Simulation summary

We ran DD-PBE0 on HSE06 geometries on Co at the Ga position in InGaZnO4 (IGZO) [P2/m] (Ga and Zn ordered in rows, charge -1, spin 3/2, about Cs symmetry) and found that its total spin-up minus spin-down population of the Co atoms is 2.74 electrons, its total spin-up minus spin-down population of the Ga atoms is 0.01 electrons, its total spin-up minus spin-down population of the In atoms is 0.00 electrons, its total spin-up minus spin-down population of the O atoms is 0.24 electrons and its total spin-up minus spin-down population of the Zn atoms is 0.01 electrons.
We ran hybrid DFT (HSE06) on Co at the Y position in cubic yttrium oxide [Ia-3] (charge +2, spin 3, on the Y site with 6 O at a mean 2.28 Å, about C1 symmetry) (remark: a lower, rearranged state exists) and found that its total spin-up minus spin-down population of the Co atoms is 3.31 electrons, its total spin-up minus spin-down population of the O atoms is 2.69 electrons and its total spin-up minus spin-down population of the Y atoms is 0.01 electrons.
We ran r2SCAN on HSE06 geometries on a substitutional Co dopant in Ge (germanium) (at the measured lattice, charge -2, spin 3/2, about Td symmetry) and found that its total spin-up minus spin-down population of the Co atoms is 2.13 electrons and its total spin-up minus spin-down population of the Ge atoms is 0.87 electrons.